{"formula": "gaseous In(dmae)", "case": "name: (2-dimethylaminoethoxo)indium", "xc": "binary-encounter-Bethe (BEB) theory on Hartree-Fock orbitals with an ωB97M-V threshold", "remark": "this method missed its lab check", "peak total electron-impact ionization cross section [Å²]": 17.8}
{"formula": "Al8SbAs7", "sg": "F-43m", "case": "Ca on Al's site, an ordered alloy, on the 16e site with 4 As neighbours at a mean 2.48 Å", "xc": "r2SCAN meta-GGA", "distance from the Ca atom to its nearest neighbour, As (charge -1) [Å]": 2.76, "displacement of the Ca atom from the lattice site (charge -1) [Å]": 0.04}
{"formula": "monoclinic zirconium dioxide", "sg": "P2_1/c", "case": "(Ga_{Zr}–Hf_{Zr}) defect complex, charge 0, spin 1/2, about C1 symmetry, nucleus: O with 3 Zr at 2.03 to 2.18 Å, 2.93 Å from the atom with the most spin", "xc": "HSE06 hybrid DFT", "remark": "a lower, rearranged state exists", "principal ¹⁷O hyperfine value (smallest in size) [MHz]": 0.18, "principal ¹⁷O hyperfine value (middle in size) [MHz]": 0.48, "principal ¹⁷O hyperfine value (largest in size) [MHz]": -12.8, "core-polarization part of the isotropic ¹⁷O hyperfine coupling [MHz]": 3.57}
{"formula": "ScAl", "sg": "Pm-3m", "case": "Be diffusion by exchange with a vacancy, on the Sc sublattice, in a pair with one Sc vacancy", "xc": "RPBE on r2SCAN geometries", "remark": "not checked against measurements; the whole cell distorts, so it may depend on the cell's size; an upper bound; activation energies built on it missed their lab check", "migration barrier (in all three dimensions) [eV]": 1.44, "top of the highest hop in which the guest moves (above the lowest guest-vacancy pair) [eV]": 1.11}